Computed values

HSE06 with spin-orbit coupling where it matters, averaged at 300 K run on Ca₃NP (space group Pm3̄m) finished: average effective mass of holes with the HSE06 hybrid functional = 0.45 m_e
HSE06 with spin-orbit coupling where it matters, averaged at 300 K run on Ba₆Nb₂O₁₈Sn₃Zn (space group I4/mmm), carriers: holes finished: average effective mass of holes with the HSE06 hybrid functional = 0.70 m_e